{"compound": "clinoenstatite-type GeMgO₃", "method": "PBEsol", "shortest Mg–X distance (X any atom) [angstrom]": 2.026}